First-principles data

With r²SCAN, we obtain for Y6ZnIn2 in P-62m (remark: metallic, and in good metals electrons carry most of the heat) a K/G of 1.64, a longitudinal sound velocity of 4.34 km s⁻¹, a transverse elastic wave velocity vt of 2.52 km s⁻¹, an average speed of sound of 2.79 km s⁻¹, a ΘD of 272 K and an amorphous limit of the lattice thermal conductivity of 0.56 W/(m K).

With r²SCAN, we obtain for TiV4Ga in Cmmm, No. 65 (remark: metallic, and in good metals electrons carry most of the heat) a K/G of 1.86, a longitudinal sound velocity of 5.93 km s⁻¹, a transverse elastic wave velocity vt of 3.32 km s⁻¹, an average speed of sound of 3.70 km s⁻¹, a ΘD of 451 K and an amorphous limit of the lattice thermal conductivity of 1.2 W/(m K).

With r²SCAN, we obtain for Ag2CuGeSe4 in I-4, No. 82 (remark: metallic, and in good metals electrons carry most of the heat) a K/G of 4.41, a longitudinal sound velocity of 3.66 km s⁻¹, a transverse elastic wave velocity vt of 1.53 km s⁻¹, an average speed of sound of 1.73 km s⁻¹, a ΘD of 178 K and an amorphous limit of the lattice thermal conductivity of 0.45 W/(m K).

With r²SCAN, we obtain for Mg4Pd2Sn3 in C2/m, No. 12 (remark: metallic, and in good metals electrons carry most of the heat) a K/G of 2.85, a longitudinal sound velocity of 4.12 km s⁻¹, a transverse elastic wave velocity vt of 2.01 km s⁻¹, an average speed of sound of 2.26 km s⁻¹, a ΘD of 246 K and an amorphous limit of the lattice thermal conductivity of 0.60 W/(m K).